Formula & Symmetry & Case & Method & Result \\
\hline
hexagonal perovskite Ba$_{5}$Ta$_{4}$O$_{15}$ & - & free carriers (electrons) & r²SCAN + spin-orbit coupling & max. power factor/τ (T = 300 K) 5.3 ×10¹⁰ W/(m K² s); max. power factor/τ (T = 600 K) 17 ×10¹⁰ W/(m K² s); max. power factor/τ (T = 900 K) 29 ×10¹⁰ W/(m K² s) \\
Sr$_{2}$HfS$_{4}$ & Pbam, No. 55 & free carriers (electrons) & HSE06 + spin-orbit coupling & peak relaxation-time-normalized power factor at room temperature with S at least 100 μV K⁻¹ in absolute value 6.5 ×10¹⁰ W/(m K² s) \\